First-principles data

Ac₂PH₂Br in P-3m1, no. 164, neutral Oᵢ, calculated in a cell of 24 atoms by r2SCAN -> maximum host-atom displacement Δr_max 1.152 angstrom
TaInSr₂O₆ in C2/m, no. 12, neutral Liᵢ, calculated in a cell of 30 atoms by r2SCAN -> maximum host-atom displacement Δr_max 0.634 angstrom